Compound & Symmetry & System & Theory & Result \\
\hline
VRb₂Cl₄Br₂ & #139 & - & r²SCAN & magnetization M 0.11 μB/atom \\
Hf₂B₃ & #63 & - & GGA-PBEsol & elastic Debye temperature θ_D 621.7 K \\
(11-20) Ga₂Cu₂ScY surface & #164 & 4.2 Å slab & GGA-PBEsol & density of states within about 0.2 eV of the Fermi energy 1.040 states/eV per atom \\
Ta4GaAlC2 & Amm2 & - & SOGGA & computed band gap 0.00 eV \\
ZnMgCd₂Y₄As₄O₄ & #121 & - & r²SCAN+D3(BJ)-ATM & reciprocal of the direction-averaged inverse hole effective mass 0.409 m_0; ω_max(Γ) of the simulation cell 553.4 cm⁻¹; energy relative to the composition-weighted average of Y₂CdZnAs₂O₂ and Y₂CdMgAs₂O₂ in their P-4m2 forms 2.173 meV/atom \\
Mo2GaC MAX phase & P63/mmc & Br substituting for C, 1 in 8 & vdW-DF2 & substitutional energy 3.59 eV \\
TaS₂H & #160 & - & r²SCAN+D3(BJ) & computed direct gap E_g,dir 2.465 eV \\
Al₃InAs₃Sb & #8 & - & PET-MAD-S 1.6+D3(BJ) (machine-learned potential) & K_0 61 GPa \\
Ag₂Ti & #191 & - & HISS & density of states within about 0.2 eV of the Fermi energy 0.601 states/eV per atom; mean magnitude of the group velocity on the Fermi surface 5.346 10⁵ m/s \\
AlBP2 & Pmn21 & - & r²SCAN & volume per atom 15.8 Å³ per atom \\
AgFeZr₄ & #124 & - & PET-OMat-S (machine-learned potential) & ΔE_f -0.12 eV per atom \\
NiGaSn & F-43m & neutral O interstitial, 24-atom cell & r²SCAN & largest host-atom relaxation distance 0.065 Å \\